Computed values

We ran r²SCAN+D3(BJ)-ATM on a neutral N vacancy (next to 3 Al and 1 In) in In2AlN3 in P63mc (48-atom cell, from the pure elements) and found that its defect formation enthalpy ΔH_f is 3.96 eV.

We ran HSE06 hybrid DFT on a neutral missing Mo atom in Nb2MoN3 in P-6m2 (vs. pure elements, 48 atoms/cell) (remark: doubtful: it includes the strain energy of another functional's geometry) and found that its defect formation enthalpy ΔH_f is -0.89 eV.

We ran r2SCAN meta-GGA on a neutral Ge vacancy (site 3 of 10) in Ge5Si2 in R3m (42-atom cell, Si-rich) (remark: doubtful: a label or description may not fit the structure that was computed) and found that its defect formation enthalpy ΔH_f is 2.79 eV.

We ran HSE06 hybrid DFT on a neutral missing At atom (site 3 of 3) in Li3LaAt6 in C2 (vs. pure elements, 30 atoms/cell) (remark: doubtful: it includes the strain energy of another functional's geometry) and found that its defect formation enthalpy ΔH_f is 3.58 eV.

When a neutral missing O atom in CdO in I4/m (in the cadmium-rich limit, using a cell of 24 atoms) is calculated with DFT-LDA (remark: doubtful: it includes the strain energy of another functional's geometry), the defect formation enthalpy ΔH_f is 0.72 eV.

We ran r2SCAN meta-GGA on a neutral missing Y atom in Y2Ir4CuP3 in P-4m2 (vs. pure elements, 40 atoms/cell) and found that its defect formation enthalpy ΔH_f is 4.34 eV.

When neutral Y on the Al site (11-fold site) in YRhAl5 in P4/mmm (vs. pure elements, 56 atoms/cell) is calculated with r2SCAN meta-GGA (remark: doubtful), the defect formation enthalpy ΔH_f is 1.54 eV.

When a neutral missing Ni atom in MgNiIn5 in P4/mmm (vs. pure elements, 28 atoms/cell) is calculated with r2SCAN meta-GGA, the defect formation enthalpy ΔH_f is 0.39 eV.

We ran DFT (PBEsol) on a neutral Cu vacancy in Ca3Cu2Zn2Sb4 in P-3m1 (44-atom cell, from the pure elements) and found that its defect formation enthalpy ΔH_f is 0.20 eV.

When a neutral missing Ge atom in YCoGe in P4/nmm (vs. pure elements, 24 atoms/cell) is calculated with SevenNet-l3i5 (machine-learned potential), the defect formation enthalpy ΔH_f is 3.18 eV.

We ran DFT (PBEsol) on neutral interstitial B in CaB2NbO6 in R-3 (vs. pure elements, 40 atoms/cell) and found that its defect formation enthalpy ΔH_f is 1.37 eV.

We ran MACE-MPA-0 (machine-learned potential) on a neutral H interstitial in WC-type ZrSe (in the selenium-rich limit, using a cell of 54 atoms) and found that its defect formation enthalpy ΔH_f is -0.58 eV.